Calculated properties

a free-standing (110) film of 8 cation layers cut from polar orthorhombic (Pca21) Hf0.5Zr0.5O2 (polar axis c, Hf and Zr in alternate planes, with 1 × (3 O replaced by 2 N) on each face per 37 Å² cell) was studied in HSE06 on r2SCAN+rVV10 geometries (remark: this method missed its lab check; the k-mesh can miss a band edge), where its IP (bulk VBM, higher-vacuum-level side) equals 6.66 eV and its ionisation potential from the bulk valence band maximum at the lower-vacuum-level face equals 6.28 eV.

The reaction O-[C3H9Si]* + Ru(EtCp)2 → O-Ru(EtCp)* + [C3H9Si]EtCp (Ru(EtCp)2 = bis(ethylcyclopentadienyl)ruthenium) at a full inhibitor layer of (dimethylamino)trimethylsilane (bound by SiMe3(NMe2) + H* → SiC3H9* + C2H7N; 2.8 per nm²) on Cu2O(100) with 5.6 bridging OH per nm² (a model of copper's native oxide) (1.43 nm² cell, gas at 10 Pa) was studied in transition-state theory on r2SCAN+rVV10 (remark: not checked against measurements; from a constrained structure, not a true saddle; with estimated vibrations), where its log10 of the prefactor of the reaction from the adsorbed state in s⁻¹ at 250 °C equals 14.0 and its log10 of the rate constant from the adsorbed state in s⁻¹ at 250 °C equals -39.2.

SiCl2OC(CH3)(CHC(CH3)(O)) adsorbed on Si-terminated MnP-type RhSi(011) (axes b < a < c) was studied in rev-vdW-DF2 (remark: some starts fell apart, so it may be short-lived), where its O–Si bond distance in the adsorbate equals 1.66 Å and its largest Si-Cl bond length inside the adsorbate equals 2.33 Å.

Within r2SCAN+rVV10, tetrakis(dimethylamido)hafnium adsorbed on a full inhibitor layer of aniline (bound by aniline → C6H6N* + ½ H2; 4.5 per nm²), less one molecule per cell, on clean TiN(100) (1.78 nm² cell) is found to have a smallest adsorbate–inhibitor H–H separation of 2.11 Å, a z(Hf, precursor) − z(top heavy atom, undisturbed layer) of 2.8 Å and a net charge of the adsorbed molecule by Bader charge analysis of 0.00 e.

Within transition-state theory on ωB97M-V//PBE0-D3(BJ), the gas-phase reaction ZnH(nPr) → ZnH2 + propene (remark: not checked against measurements) is found to have a log10(k∞/s⁻¹) at 200 °C of -6.7, a log10(k∞/s⁻¹) at 300 °C of -3.3 and a log10(k∞/s⁻¹) at 400 °C of -0.8.

Within a collision-limit estimate on ωB97M-V//PBE0-D3(BJ), the gas-phase reaction AlH → Al + H (remark: not checked against measurements) is found to have a log10 of the upper-bound first-order rate constant (s⁻¹) in the high-pressure limit at 200 °C of -18.4, a log10 of the upper-bound first-order rate constant (s⁻¹) in the high-pressure limit at 300 °C of -12.5 and a log10 of the upper-bound first-order rate constant (s⁻¹) in the high-pressure limit at 400 °C of -8.3.

Within LAK ΔSCF on r2SCAN geometries, a Zn atom (neighbours O at 1.91, 1.91 and 2.03 Å; H at 1.71 Å; nearest metal Zn at 2.61 Å; 1.71 Å from the defect) at an O vacancy holding two H (charge 0; as two H on metals; the missing O was bonded to 1 Ga and 3 Zn; nearest metals Zn at 1.6 Å, Ga at 1.9 Å, Zn at 1.9 Å, Zn at 3.0 Å and Zn at 3.2 Å) in amorphous gallium zinc oxide with an atomic Ga:Zn ratio of 1:2 (remark: not checked against measurements; a learned potential made the glass) is found to have a Zn 2p core-level binding energy shift relative to the Zn average in the defect-free film of -0.44 eV.

the gas-phase dissociative electron attachment e⁻ + MgH(OEt) → MgH + OEt⁻ was studied in B2GP-PLYP-D3(BJ)//ωB97X-D3(BJ) (remark: not checked against measurements), where its thermochemical reaction threshold ΔE(0 K) equals 2.56 eV.

the (111) intrinsic stacking fault in a zinc-blende CdTe$_{0.833}$Se$_{0.167}$ random alloy (without segregation) was studied in DFT (r2SCAN) (remark: this method missed its lab check), where its areal fault energy equals 7.6 mJ/m².

Within r2SCAN+rVV10, one Kr atom in amorphous Si$_{2}$N$_{2}$O network (at one cell's bottleneck, in a ring of 6 Si, 5 N and 1 O atoms, centred 1.81 Å from the nearest atom of the undisturbed glass, closest contact Kr to N 2.46 Å, at the transition state) (remark: a learned potential made the glass) is found to have a Bader topological charge of Kr of -0.03 e, a maximum host-atom displacement of 0.66 Å and a strain energy of the glass network of 2.45 eV.

an N dangling bond (backed by two Si) near the interface of Si3N4 on the polar faces of GaN (4.8 Å into the amorphous Si3N4 from interface 2, the N face, (000-1), of GaN against Si3N4, total charge 0, reaction: N• + H2 → N-H + H) was studied in LC-ωPBE + transition-state theory with a kT/h prefactor (remark: one path at one site in one model; not checked against measurements), where its common logarithm of the zero-point-corrected back-reaction rate in s⁻¹ at 125 °C equals 3.7 and its common logarithm of the zero-point-corrected back-reaction rate in s⁻¹ at 400 °C equals 7.7.

HCOOH on the hydroxylated (0001) surface of hexagonal La$_{2}$O$_{3}$ carrying 10.0 OH groups per nm² (coverage 0.83 per nm², reacted: split into CHO2 (on La) and H (on O), 1 O-H bond opened) was studied in HSE06-D3//r2SCAN+rVV10 (remark: not checked against measurements; one of several forms of this termination; the surface is metastable, as it has a lower form; other products may be lower), where its reactive adsorption energy relative to the gas-phase molecule (negative = exothermic) equals -1.90 eV.

the reaction Al(CH3CH(CH2)CH3)2(acac)* → Al(CH3CH(CH2)CH3)(acac)* + CH3CH(CH2)CH3* on Al-terminated RuAl(100) (acac: acetylacetonate) was studied in harmonic transition-state theory on rev-vdW-DF2 (remark: this method missed its lab check on barriers), where its log₁₀ of the forward rate constant k$_{f}$ (s⁻¹) at 200 °C equals 3.9, its log₁₀ of the forward rate constant k$_{f}$ (s⁻¹) at 300 °C equals 5.4, its log₁₀ of the forward rate constant k$_{f}$ (s⁻¹) at 400 °C equals 6.5, its 300 °C reverse rate constant per site at unit coverages, log10(k/s⁻¹) equals 3.4 and its common logarithm of the reaction probability per molecule striking the surface from the gas at 300 °C equals 0.0.

Within ωB97M-V//ωB97X-D3(BJ), the gas-phase dissociation HfF4(NMe3)⁻ → HfF3(NMe3) + F⁻ (remark: not checked against measurements; the ion is at best metastable; a dipole-bound anion wouldn't show in this basis) is found to have a dissociation energy at 0 K of 3.32 eV.

Within ωB97M-V/SMD//B3LYP-D4 with no outer waters, the aqueous conversion of [Ga(NH3)3(H2O)3]³⁺ (octahedral, singlet) to [Ga(NH3)3(H2O)2]³⁺ (trigonal bipyramidal, singlet) (balanced by liquid water) (remark: not checked against measurements) is found to have a ΔG° at 25 °C of 17.2 kJ mol⁻¹.

the gas-phase electron-impact dissociative ionization Bi(NH$_{2}$)$_{3}$ + e⁻ → NH$_{2}$⁺ + Bi(NH$_{2}$)$_{2}$ + 2e⁻ was studied in B2GP-PLYP-D3(BJ)//ωB97X-D3(BJ) (remark: not checked against measurements), where its thermochemical reaction threshold ΔE(0 K) equals 13.55 eV.

magnesium-doped wurtzite ZnO (16.7% of cation sites) ((0001) film at -3% biaxial strain, one quasi-random Zn40Mg8O48 cell, lowest unconstrained path found for polarization reversal in 48 formula units) was studied in DFT-LDA (remark: not checked against measurements), where its switching barrier E$_{b}$ equals 74.8 meV per formula unit.

the reaction SiH2F2* → SiHF2* + H* on Si-terminated PtSi(011) (axes b < a < c) was studied in RPBE//rev-vdW-DF2 (remark: not checked against measurements), where its reaction energy at infinite separation of the adsorbed species equals -1.21 eV.

the gas-phase reaction CoCp(CO)2 + Si(NH2)4 → Co(NHSi(NH2)3)(CO)2 + CpH (second reactant: a molecular model of an amino group; surface modeled: silicon nitride) was studied in ωB97M-V//ωB97X-D3(BJ) (remark: not checked against measurements; another of the model's groups binds in the highest saddle, which may lie too low), where its activation enthalpy at 298 K relative to the separated reactants on the singlet surface equals 138.0 kJ mol⁻¹.

A Ga atom (bonded to 4 O; 3.61 Å from the defect) at an O vacancy (charge +2; the missing O was bonded to 2 In, 1 Ga and 1 Zn; nearest metals In at 2.1 Å, Ga at 2.2 Å, Zn at 2.5 Å, Zn at 3.6 Å and In at 3.6 Å) in a-InGaZnO (In:Ga:Zn = 1:3:2) was studied in DFT (r2SCAN) (remark: not checked against measurements; a learned potential made the glass; without the cell's charged background, about 0.2 eV higher per unit of positive charge; with the core hole its sign may differ), where its initial-state chemical shift of the Ga 1s binding energy from its mean in the defect-free film equals 0.23 eV and its change in the atom's initial-state Ga 1s binding energy on introducing the defect equals 0.05 eV.

Within r2SCAN+rVV10, the etch step Cl2(g) → Cl (on 1 Mg) + Cl (on 1 O) (Cl2 breaking its Cl-Cl bond) on clean MgO(100) surface (1.41 nm² cell) (remark: charges from the smooth valence density) is found to have a transition-state Bader charge summed over all atoms of the incoming gas of -0.72 e and a Σq_Bader (gas-derived atoms, products adsorbed) of -0.79 e.

Within DD-r2SCAN, interstitial N in α-quartz SiO2 [P3221] (net spin 1 μB at charge -2 and 0 μB at charge -3, in a metastable form at charge -3) (remark: one charge is never the lowest (negative U); an unsure charge correction; one vibration describes it poorly; such values missed their lab check) is found to have a Huang–Rhys factor in charge state -2, starting from the geometry of charge state -3 of 94, an effective phonon energy ħΩ in charge state -2, along the -2/-3 configuration coordinate of 22 meV, a Huang–Rhys factor in charge state -3, starting from the geometry of charge state -2 of 65, an effective phonon energy ħΩ in charge state -3, along the -2/-3 configuration coordinate of 30 meV and an emission linewidth at 0 K for hole capture by the -3 charge state of 0.55 eV.

Al-doped monoclinic HfO$_{2}$ (P21/c) with Al on 6.25% of cation sites and charge-compensating vacancies on 1.56% of O sites (clamped to the polar phase's (001) plane at -2% biaxial strain, in its own lowest orientation, one quasi-random Hf30Al2O63 cell) was studied in r2SCAN+rVV10 (remark: not checked against measurements), where its pseudocubic lattice parameter, shortest axis equals 4.898 Å, its length of the middle pseudocubic axis equals 5.118 Å and its largest of the three pseudocubic cell lengths equals 5.320 Å.

The Al–vacancy pair (AlSi–VSi) in silicon-I (in the lowest form on its migration path) was studied in DFT (PBEsol) (remark: the same calculation in r2SCAN missed its lab check), where its lowest eigenvalue of the elastic dipole tensor in charge state 0 (positive for lattice expansion) equals -20.8 eV, its intermediate eigenvalue of the elastic dipole tensor in charge state 0 (positive for lattice expansion) equals -12.5 eV and its highest principal component of the elastic dipole tensor, P$_{max}$ (charge state 0, positive for expansion of the host) equals -6.8 eV.